DFT results

- (111)-oriented bixbyite Y2O3 with a bare surface, C atom (in C5HF6O2; bonded to 3 F and C; one of 2 alike) of reacted hexafluoroacetylacetone (enol) (split into C5HF6O2 (on Y) and H (on O)), surface concentration Γ = 0.52 nm⁻²: r²SCAN+rVV10 (remark: other products may be lower) smallest bond length d(C–F) 1.33 Å, longest C–F bond length 1.36 Å, C–C bond length 1.54 Å, height above the topmost non-hydrogen atom of the adsorbate-free surface 2.4 Å
- bare (111)-oriented palladium surface, C atom (bonded to 3 F and C; one of 2 alike) of intact adsorbed hexafluoroacetylacetone (enol), surface concentration Γ = 0.95 nm⁻²: r²SCAN+rVV10 smallest bond length d(C–F) 1.34 Å, longest C–F bond length 1.35 Å, C–C bond length 1.53 Å, height above the topmost non-hydrogen atom of the adsorbate-free surface 3.0 Å
- α-cristobalite SiO2(101) with 2.4 OSiMe3 and 2.4 OH per nm², C atom (in a molecule with no bond to the surface; bonded to 3 F and C) of intact adsorbed CF3COOH, coverage 0.61 per nm²: r²SCAN+rVV10 (remark: one of several forms of this termination; at best metastable, as a reacted form is lower) smallest bond length d(C–F) 1.33 Å, longest C–F bond length 1.34 Å, C–C bond length 1.55 Å, height above the topmost non-hydrogen atom of the adsorbate-free surface 0.7 Å
- AlN(10-10) (clean surface), C atom (bonded to 2 F and C) of intact adsorbed hexafluorobutadiene, surface concentration Γ = 1.08 nm⁻²: r²SCAN+rVV10 (remark: at best metastable, as a reacted form is lower) smallest bond length d(C–F) 1.30 Å, longest C–F bond length 1.31 Å, C–C bond length 1.33 Å, height above the topmost non-hydrogen atom of the adsorbate-free surface 3.4 Å